amorphous InGaZnO4 generated with a cooling rate of 3 K/ps, Ga atom (bonded to 5 O; 2.14 Å from the defect) at an O vacancy holding one H (charge +1; as H on metal; the missing O was bonded to 3 Ga; nearest metals Ga at 1.6 Å, Ga at 2.1 Å, Ga at 2.7 Å, Ga at 2.8 Å and In at 3.3 Å) by HSE06 on r²SCAN geometries (remark: such values missed their lab check; a learned potential made the glass; includes a lasting rearrangement of the glass) => ⁷¹Ga NMR quadrupolar coupling parameter C_Q -24.9 MHz